Computed values

[PBEsol on HSE06 geometries] zinc-blende GaAs (F-43m), Si on Ga's site next to a vacancy of Ga, charge 0, spin 1, about C1 symmetry, nucleus: As with 3 Ga at 2.45 to 2.46 Å, with the most spin (remark: the ground state is unsure; the isotropic part lacks core polarization; in a test radical the isotropic part was over 25% off the all-electron value): isotropic ⁷⁵As hyperfine coupling a = 100 MHz, axial ⁷⁵As hyperfine coupling b (A∥ = a + 2b) = 56.4 MHz